Computed values

## Be2CdTe3 (Cmc2_1)
r2SCAN meta-GGA results
crystallographic density Dx: 5.43 g/cm3
cohesive energy of the solid: 3.06 eV atom⁻¹

## ditungsten carbide (010) [Pbcn] on beryllium silicon nitride (010) [Pna2_1]
r2SCAN+rVV10 with HSE06 band edges results
remark: this method failed a lab check: a barrier's change between two metals on one substrate
Schottky barrier height for electrons: 2.97 eV
Schottky barrier height for holes: 3.53 eV

## CuAu(101) on La-ended La2SiO5(010) (X1 oxyorthosilicate structure)
r2SCAN+rVV10 results
remark: this method failed a lab check: a work of adhesion's change between two substrates
W_sep: 1.02 J m⁻²
W_adh (upper limit 2 × metal surface energy): 1.02 J m⁻²
wetting angle θ: 106 °

## Al0.0625Ga0.9375N/In0.375Al0.625N on ZnO(10−10)
HSE06 + SOC results
conduction-band offset (In0.375Al0.625N minus Al0.0625Ga0.9375N): -0.316 eV
computed energy gap of Al0.0625Ga0.9375N: 3.14 eV
computed energy gap of In0.375Al0.625N: 2.91 eV

## Bi2TeO6(010) [Cmce]/rubidium trisulfide (010) [Cmc2_1] heterointerface
r2SCAN+rVV10 with HSE06 band edges results
valence-band offset (Bi2TeO6 minus Rb2S3): -1.50 eV
conduction-band offset (Bi2TeO6 minus Rb2S3): -0.925 eV

## AuZn(110) [Pm-3m]/yttrium borate (100) [Cmcm] interface
r2SCAN+rVV10 results
minimum interfacial distance: 2.02 Å
interface dipole potential step ΔV: 1.71 eV

## Pnnm FeP2(101) on Fm-3m Na2S(111)
r2SCAN+rVV10 with HSE06 band edges results
valence-band offset (FeP2 minus Na2S): 1.06 eV
conduction-band offset (FeP2 minus Na2S): -0.913 eV

## xenon tetrafluoride (10-2) [P2_1/c]/lead zirconate (100) [Pbam] heterointerface
r2SCAN+rVV10 with HSE06 band edges results
valence-band offset (XeF4 minus PbZrO3): -2.98 eV
conduction-band offset (XeF4 minus PbZrO3): -1.86 eV

## palladium diarsenide (110) [Pa-3]/sodium hydride (100) [Fm-3m] interface
r2SCAN+rVV10 results
remark: this method failed a lab check: work of separation
W_sep: 0.524 J m⁻²

## tin selenide (100) [Pnma]/cadmium sulfide (10-10) [P6_3mc] interface
r2SCAN+rVV10 results
W_sep: 0.431 J m⁻²
minimum interfacial distance: 2.76 Å
interface dipole potential step ΔV: -0.770 eV

## 1L-bismuth oxychloride/1L-platinum dioxide
r2SCAN+rVV10 with HSE06 band edges results
remark: this method failed a lab check: barrier for holes
valence-band offset (PtO2 minus BiOCl): -0.0998 eV

## Fd-3m LiGa(111) on Cmcm Hf3AlN(001)
r2SCAN+rVV10 results
W_sep: 1.98 J m⁻²
minimum interfacial distance: 1.84 Å
contact potential difference Φ(LiGa) − Φ(Hf3AlN): -0.590 eV

## SrN2O6(111) [Pa-3]/molybdenum ditelluride (0001) [P6_3/mmc] interface
r2SCAN+rVV10 results
W_sep: 0.196 J m⁻²
minimum interfacial distance: 3.33 Å
interface dipole potential step ΔV: 0.0352 eV

## P21/m HfSe3(10-1) on F-43m TiNiSn(110)
r2SCAN+rVV10 results
W_sep: 1.96 J m⁻²
minimum interfacial distance: 2.29 Å
interface dipole potential step ΔV: 0.938 eV

## F-43m CuI(110) on I-42d CuInSe2(110)
r2SCAN+rVV10 with HSE06 band edges results
valence-band offset (CuI minus CuInSe2): -0.0325 eV
conduction-band offset (CuI minus CuInSe2): 1.78 eV

## potassium bromate (11-20) [R3m]/tantalum(V) nitride (001) [Cmcm] heterointerface
r2SCAN+rVV10 with HSE06 band edges results
valence-band offset (KBrO3 minus Ta3N5): -2.05 eV
conduction-band offset (KBrO3 minus Ta3N5): 0.494 eV

## zinc fluoride (100) [P4_2/mnm]/tin dioxide (100) [P4_2/mnm] interface, coincidence cell 2
r2SCAN+rVV10 results
W_sep: 2.39 J m⁻²
minimum interfacial distance: 1.93 Å
interface dipole potential step ΔV: -0.0426 eV

## TiHf2N3 (P-3m1)
r2SCAN meta-GGA results
first-step mass gain due to Mg uptake: 0.9 %

## calcium titanate (001) [Pnma]/magnesium fluoride (100) [P4_2/mnm] heterointerface
r2SCAN+rVV10 with HSE06 band edges results
valence-band offset (CaTiO3 minus MgF2): 2.37 eV
conduction-band offset (CaTiO3 minus MgF2): -3.34 eV

## C2/m MgV2O6(001) on Pm-3m SrTiO3(110)
r2SCAN+rVV10 results
W_sep: 0.957 J m⁻²
minimum interfacial distance: 1.87 Å
interface dipole potential step ΔV: 0.626 eV

## F-43m ZnS(110) on Fm-3m Mg2Si(110)
r2SCAN+rVV10 with HSE06 band edges results
valence-band offset (ZnS minus Mg2Si): -2.08 eV
conduction-band offset (ZnS minus Mg2Si): 0.786 eV

## CuBC4N4(110) (P-43m)
r2SCAN meta-GGA results
surface energy σ: 0.29 J m⁻²

## 1L-W0.75Mo0.25S2/1L-platinum ditelluride
r2SCAN+rVV10 with HSE06 band edges results
conduction-band offset (W0.75Mo0.25S2 minus PtTe2): 0.0667 eV

## Hg0.6875Cd0.0625Mg0.25S0.6875Te0.3125/Hg0.0625Zn0.375Mg0.5625Se0.8125Te0.1875 interface (substrate: ZnTe(110))
HSE06 + SOC results
conduction-band offset (Hg0.0625Zn0.375Mg0.5625Se0.8125Te0.1875 minus Hg0.6875Cd0.0625Mg0.25S0.6875Te0.3125): 0.996 eV
valence-band offset (Hg0.6875Cd0.0625Mg0.25S0.6875Te0.3125 minus Hg0.0625Zn0.375Mg0.5625Se0.8125Te0.1875): 0.386 eV
computed energy gap of Hg0.6875Cd0.0625Mg0.25S0.6875Te0.3125: 0.714 eV
computed energy gap of Hg0.0625Zn0.375Mg0.5625Se0.8125Te0.1875: 2.10 eV